First-principles data

r2SCAN+rVV10 run on freestanding (100)-oriented tetragonal Hf0.5Zr0.5O2 (P42/nmc) thin film with a thickness of 4 cation layers, clean slab, Hf and Zr on alternating planes, indexed to a 3.6 × 3.6 × 5.2 Å bulk cell (remark: not checked against measurements; the film left that phase as it relaxed, and what it became depends on the search) finished: mean cation q_Bader (cation layer 1 from the surface, two-face average) = 2.61 e, mean cation q_Bader (cation layer 2 from the surface, two-face average) = 2.63 e
HSE06 on r2SCAN geometries run on underdense amorphous InGaZnO4 of density 5.53 g/cm³, O atom (bonded to 2 In and 2 Zn at 1.98 to 2.20 Å), sample 7, generated by quenching, no defect introduced (remark: such values missed their lab check; a learned potential made the glass) finished: ¹⁷O quadrupole coupling constant (C_Q) = 1.25 MHz
HSE06+rVV10 on r2SCAN+rVV10 geometries run on one Sr atom on a free-standing 1H-MoS2 sheet missing one complete MoS_6 trigonal prism (remark: not checked against measurements; the empty opening is metastable; leaving the opening costs more) finished: out-of-plane migration barrier through the layer from the landing site = 1.09 eV
RPBE run on Al3Zr (space group I4/mmm), Al on Zr's site paired with one Zr vacancy, D023 structure (remark: the same calculation in r2SCAN missed its lab check on diffusion in compounds) finished: defect formation energy (effective), E_f^eff, for the on-stoichiometry crystal at 300 °C = 3.18 eV
HSE06 ΔSCF on r2SCAN geometries run on α-Al2O3 (space group R-3c), Rh on Al's site, charge 0, atom: O with 3 Al at 1.85 to 2.01 Å and 1 Rh at 2.02 Å, 2.0 Å from the defect (remark: such values missed their lab check) finished: O 1s BE shift vs. pristine crystal = 0.14 eV
rev-vdW-DF2 run on reaction Mo((CH3)3CN)2(N(CH3)2)2* → Mo(CH3C(CH2)(CH3)N)((CH3)3CN)(N(CH3)2)2* + H* on Mo(110) precovered with 1.7 N(CH3)2 per nm², lateral cell area: 1.75 nm² (remark: this method missed its lab check on clean surfaces' barriers) finished: activation barrier relative to the adsorbed reactant = 0.51 eV, energy of the activated complex relative to the reactant in the gas phase = -3.56 eV, transition-state energy relative to that on the clean surface, both referenced to the gas phase = 0.36 eV
r2SCAN meta-GGA run on amorphous In-Ga-Zn oxide (In:Ga:Zn = 4:2:3), O atom (bonded to 1 Ga and 2 Zn; 3.87 Å from the defect) at interstitial H (charge -1; as H on metal; nearest metals Ga at 1.8 Å, In at 1.8 Å, Zn at 2.5 Å, In at 2.8 Å and Ga at 2.8 Å) (remark: not checked against measurements; a learned potential made the glass; usually not the lowest form at this charge; without the cell's charged background, about 0.2 eV higher per unit of positive charge; with the core hole its sign may differ) finished: O 1s binding energy shift without final-state effects, relative to the O average in the defect-free film = -0.15 eV, initial-state O 1s core-level binding energy shift relative to the same atom in the defect-free structure = 0.23 eV
PBEsol on r2SCAN+rVV10 geometries run on free-standing ZrO2 slab (parent phase: monoclinic P21/c, orientation: (001), cation layers: 6), clean surface (remark: not checked against measurements) finished: surface energy γ (mean of both faces) = 1.55 J/m², energy with respect to the bulk monoclinic (P21/c) phase = 432.0 meV per cation, absolute vacuum-level difference between the two surfaces = 0.00 eV